Simulation summary

Calculations on the sodium zinc oxide NaZnO (space group C2/m) with r²SCAN yield a hole effective mass along c of 0.38 m0 and a m*h,b of 0.68 m0.
Calculations on YSeF (space group R-3m) with r²SCAN yield an Y–F nearest-neighbor distance of 2.36 Å and an Y–Se nearest-neighbor distance of 2.83 Å.
Calculations on the Sr-Ag-Bi compound SrAg4Bi2 (space group R-3m) with r²SCAN yield an ε2^inter(3 eV) of 15 and an ε2^inter(5 eV) of 5.6.
With r²SCAN, we obtain for the Sc-Ag compound Sc2Ag3 (space group I4/mmm) a bulk modulus B of 94 GPa.
Calculations on the Fe-Ni-Al compound FeNi9Al2 (space group P4/mmm) with r²SCAN yield a spectral reflectance R(λ) at 450 nm of 64 %, a spectral reflectance R(λ) at 550 nm of 69 %, a spectral reflectance R(λ) at 633 nm of 68 % and a spectral reflectance R(λ) at 650 nm of 68 %.
Calculations on Fe4Al3Si (space group P4/mmm) with r²SCAN yield an E_f of -0.23 eV/atom.
With r2SCAN+rVV10, we obtain for the aluminum niobium telluride AlNb2Te4 (space group P2_1/c) an electronic density of states at the Fermi level N(EF) of 0.37 per eV per atom.
With HSE06, we obtain for the sodium rhodium chloride Na3RhCl6 (space group P-31c) a calculated min. direct gap of 3.64 eV and a bandgap calculated with spin–orbit coupling (SOC) of 3.58 eV.
With r2SCAN shifted to the HSE06 gap, we obtain for LiOsWO6 (space group P42nm) an ordinary-ray index of refraction at a wavelength of 589 nm of 4.23 and a refractive index n in the crystallographic c direction at λ = 589 nm of 4.18.
Calculations on the Sr-Ag-Au compound Sr4Ag2Au5 (space group P2/m) with r²SCAN yield a mean Bader charge on strontium atoms of 1.43 e, a mean Bader charge on silver atoms of -0.54 e and a mean Bader charge on gold atoms of -0.92 e.
With r²SCAN, we obtain for the Ca-Mg compound Ca3Mg (space group Pm-3m) an electronic density of states at the Fermi level N(EF) of 1.10 per eV per atom.
With r²SCAN, we obtain for TiTa6Nb5 (space group Immm) an electronic density of states N(EF) with SO coupling of 1.35 per eV per atom and a cohesive energy Ec including the spin-orbit interaction of 6.78 eV/atom.